First-principles data

AuCaSb, (10-10)-oriented film, ~8 Å thick, outermost Au replaced by Ag
functional: DFT-PBEsol
work function Φ: 4.1 eV

VMo (Pm-3m), (110) surface, 12.9 Å film
functional: vdW-DF3-opt2
work function Φ: 4.9 eV